First-principles data

With PET-MAD-S 1.6 (machine-learned potential), we obtain for a neutral vacant tungsten site in WCu [No. 123] (Cu-rich environment, 32 atoms per supercell) a formation energy of 2.28 eV. Calculations on a neutral Ag vacancy in AgCuPO4 [P21/c] (28-atom cell, from the pure elements) with DFT (r2SCAN) yield a formation energy of 1.03 eV. With PBE+D3(BJ), we obtain for a neutral selenium antisite on the tungsten site in 2H-tungsten(IV) selenide (W-rich environment, 24 atoms per supercell) a formation energy of 5.64 eV. With DFT (LDA), we obtain for a neutral Ta-on-Li antisite (site 1 of 2) in Li2TaNbO6 [R3] (40-atom cell, from the pure elements) (remark: doubtful: it includes the strain energy of another functional's geometry) a formation energy of 2.72 eV.